{"compound": "AgP4N7", "space_group": "Pmn21, #31", "method": "r2SCAN", "B/G ratio": 1.48, "longitudinal wave speed c_L [km s⁻¹]": 7.33, "sound velocity v_T (shear mode) [km s⁻¹]": 4.37, "mean sound velocity v_m [km s⁻¹]": 4.84, "T_D [K]": 639, "κ_min [W m⁻¹ K⁻¹]": 1.8}
{"compound": "CaMgO2", "space_group": "Pnma, #62", "method": "r2SCAN", "B/G ratio": 1.64, "longitudinal wave speed c_L [km s⁻¹]": 8.22, "sound velocity v_T (shear mode) [km s⁻¹]": 4.76, "mean sound velocity v_m [km s⁻¹]": 5.29, "T_D [K]": 692, "κ_min [W m⁻¹ K⁻¹]": 1.9}
{"compound": "Y6InAl2", "space_group": "Immm, #71", "method": "r2SCAN", "remark": "metallic, and in good metals electrons carry most of the heat", "B/G ratio": 1.53, "longitudinal wave speed c_L [km s⁻¹]": 4.71, "sound velocity v_T (shear mode) [km s⁻¹]": 2.79, "mean sound velocity v_m [km s⁻¹]": 3.09, "T_D [K]": 301, "κ_min [W m⁻¹ K⁻¹]": 0.61}
{"compound": "LaFe2B6", "space_group": "Immm, #71", "method": "r2SCAN", "remark": "metallic, and in good metals electrons carry most of the heat", "B/G ratio": 1.12, "longitudinal wave speed c_L [km s⁻¹]": 8.29, "sound velocity v_T (shear mode) [km s⁻¹]": 5.29, "mean sound velocity v_m [km s⁻¹]": 5.82, "T_D [K]": 820, "κ_min [W m⁻¹ K⁻¹]": 2.4}